MgLaPd₂Si (space group I4̄m2, #119) was studied in TM, where its average DOS within approximately ±0.2 eV of the Fermi level equals 0.625 states/eV per atom. Within GGA-PBEsol, Hf₃TiCN₃ (space group P4mm, #99) is found to have an E_form of -1.67 eV atom⁻¹. MgLaAgP2 (space group P3m1) was studied in LDA (remark: without LO-TO splitting), where its highest Γ-point phonon frequency equals 323 cm-1. ScGaAl₂N₄ (space group Pmm2, #25) was studied in GGA-PBEsol, where its theoretical bandgap energy equals 2.60 eV.